{"formula": "La3ZnIn2", "sg": "P-3m1", "xc": "HSE", "density of states within about 0.4 eV of the Fermi level [states/eV per atom]": 0.637}
{"formula": "monoclinic W3ReSe7Te", "sg": "Pm", "case": "P replacing Se (site 1 of 7), doped with 7.14% phosphorus", "xc": "HSEsol", "density of states within about 0.4 eV of the Fermi level [states/eV per atom]": 0.129}
{"formula": "MgTiZn6", "sg": "P4/mmm", "case": "neutral Mg vacancy, 32-atom cell", "xc": "r²SCAN", "density of states within about 0.4 eV of the Fermi level [states/eV per atom]": 0.560}
{"formula": "tetragonal Zr8Bi", "sg": "I4/mmm", "case": "neutral vacant Zr site (next to 1 Bi and 11 Zr), periodic cell with 27 atoms", "xc": "TASK", "density of states within about 0.4 eV of the Fermi level [states/eV per atom]": 0.995}
{"formula": "triclinic MgZr6N", "sg": "P-1", "case": "neutral Mg antisite on the Zr site (12-fold site), periodic cell with 24 atoms", "xc": "HSE", "density of states within about 0.4 eV of the Fermi level [states/eV per atom]": 0.658}
{"formula": "cubic Ni6In2N", "sg": "Fm-3m", "xc": "LDA", "density of states within about 0.4 eV of the Fermi level [states/eV per atom]": 0.631}
{"formula": "rhombohedral MgSc2Hf", "sg": "R-3m", "xc": "GGA-PBEsol", "remark": "doubtful: it relaxed to a cell whose proportions differ from the given one's by over 8%", "density of states within about 0.4 eV of the Fermi level [states/eV per atom]": 1.207}
{"formula": "Ca2Ru3CoGe4", "sg": "P-4m2", "xc": "r²SCAN", "density of states within about 0.4 eV of the Fermi level [states/eV per atom]": 0.533}
{"formula": "RuCu4Al10", "sg": "I4/mmm", "xc": "vdW-DF2", "density of states within about 0.4 eV of the Fermi level [states/eV per atom]": 0.371}
{"formula": "cubic Pd3In7", "sg": "Im-3m", "case": "Pt replacing Pd, substituted fraction x = 1/12", "xc": "HISS", "density of states within about 0.4 eV of the Fermi level [states/eV per atom]": 0.176}
{"formula": "hexagonal BaCuAs", "sg": "P63/mmc", "case": "neutral interstitial F, periodic cell with 24 atoms", "xc": "GGA-PBEsol", "density of states within about 0.4 eV of the Fermi level [states/eV per atom]": 0.214}
{"formula": "hexagonal Cu3Sn", "sg": "P63/mmc", "xc": "vdW-DF-cx", "density of states within about 0.4 eV of the Fermi level [states/eV per atom]": 0.258}
{"formula": "monoclinic Hf6Fe5Ni", "sg": "C2/m", "case": "Os replacing Fe (site 2 of 3), substituted fraction x = 1/10", "xc": "r²SCAN", "density of states within about 0.4 eV of the Fermi level [states/eV per atom]": 0.564}
{"formula": "orthorhombic BaLa3TeS3", "sg": "Imma", "xc": "GGA-PBEsol", "density of states within about 0.4 eV of the Fermi level [states/eV per atom]": 0.528, "energy of mixing from BaLa3Te4 and BaLa3S4 in the Cmmm structure [meV/atom]": 114.6}
{"formula": "rhombohedral Zr2WMo3", "sg": "R-3m", "xc": "TM", "density of states within about 0.4 eV of the Fermi level [states/eV per atom]": 0.576}
{"formula": "tetragonal Nb8Pd", "sg": "I4/mmm", "case": "neutral vacant Nb site (14-fold site), periodic cell with 27 atoms", "xc": "r2SCAN+SOC", "density of states within about 0.4 eV of the Fermi level [states/eV per atom]": 0.917}
{"formula": "monoclinic LaYRu2Zn", "sg": "Cm", "xc": "r²SCAN", "density of states within about 0.4 eV of the Fermi level [states/eV per atom]": 0.726}
{"formula": "trigonal Hf3Rh2In3", "sg": "P31m", "case": "neutral Hf antisite on the Rh site, periodic cell with 48 atoms", "xc": "r2SCAN+SOC", "density of states within about 0.4 eV of the Fermi level [states/eV per atom]": 0.493}
{"formula": "In3Au2Sb2P3", "sg": "Cm", "xc": "TM", "density of states within about 0.4 eV of the Fermi level [states/eV per atom]": 0.474}
{"formula": "tetragonal Ti2NbSn", "sg": "P42/mmc", "case": "As replacing Sn, substituted fraction x = 1/8", "xc": "OFR2", "density of states within about 0.4 eV of the Fermi level [states/eV per atom]": 1.314}
{"formula": "In4GaAlSb6", "sg": "Pmm2", "case": "P substituting for Sb (site 1 of 6), 1 in 12", "xc": "GGA-PBEsol", "remark": "doubtful", "density of states within about 0.4 eV of the Fermi level [states/eV per atom]": 0.407}
{"formula": "rhombohedral Mg4Rh2AuCu", "sg": "R-3m", "case": "neutral Rh antisite on the Cu site, periodic cell with 32 atoms", "xc": "HSE", "density of states within about 0.4 eV of the Fermi level [states/eV per atom]": 0.257}
{"formula": "hexagonal V2ZnN", "sg": "P63/mmc", "case": "neutral N antisite on the Zn site, periodic cell with 32 atoms", "xc": "HISS", "density of states within about 0.4 eV of the Fermi level [states/eV per atom]": 0.393}
{"formula": "anti-CdI2-type Ti2O", "case": "N replacing O, doped with 5.56% nitrogen", "xc": "r²SCAN", "density of states within about 0.4 eV of the Fermi level [states/eV per atom]": 0.362}
{"formula": "orthorhombic Y2Ir4NiGa3", "sg": "C222", "xc": "r²SCAN", "density of states within about 0.4 eV of the Fermi level [states/eV per atom]": 0.622}
{"formula": "monoclinic TaMo2RuGe8", "sg": "Pm", "case": "neutral interstitial B, periodic cell with 24 atoms", "xc": "r²SCAN", "density of states within about 0.4 eV of the Fermi level [states/eV per atom]": 0.276}
{"formula": "Mn3Al10", "sg": "P63/mmc", "case": "Re substituting for Mn, 1 in 6", "xc": "r2SCAN+rVV10", "density of states within about 0.4 eV of the Fermi level [states/eV per atom]": 0.386, "spin polarisation near the Fermi level [%]": -11.17, "net spin moment of the cell [μB]": 9.485, "largest spin moment on one atom [μB]": 2.236}
{"formula": "tetragonal NbVRu2", "sg": "P4/mmm", "case": "neutral vacant Nb site, periodic cell with 32 atoms", "xc": "HSE", "density of states within about 0.4 eV of the Fermi level [states/eV per atom]": 0.565}
{"formula": "trigonal Ba3LaSn2O9", "sg": "P-3m1", "case": "Ga replacing Sn, substituted fraction x = 1/4", "xc": "HSE", "density of states within about 0.4 eV of the Fermi level [states/eV per atom]": 0.619}
{"formula": "trigonal Ba3Hf2MoO9", "sg": "P-3m1", "case": "neutral vacant O site (next to 1 Hf and 1 Mo), periodic cell with 30 atoms", "xc": "GGA-PBEsol", "density of states within about 0.4 eV of the Fermi level [states/eV per atom]": 0.202, "spin polarisation near the Fermi level [%]": 43.28, "net spin moment of the cell [μB]": 5.527, "largest spin moment on one atom [μB]": 1.440}
{"formula": "tetragonal MgMnSn", "sg": "P4/nmm", "case": "Ca replacing Mg, substituted fraction x = 1/8", "xc": "GGA-PBEsol", "density of states within about 0.4 eV of the Fermi level [states/eV per atom]": 0.622, "spin polarisation near the Fermi level [%]": -19.70, "net spin moment of the cell [μB]": 17.81, "largest spin moment on one atom [μB]": 2.445}
{"formula": "rhombohedral Mg2CoZn3", "sg": "R-3m", "case": "neutral Mg antisite on the Zn site, periodic cell with 24 atoms", "xc": "LDA", "density of states within about 0.4 eV of the Fermi level [states/eV per atom]": 0.470}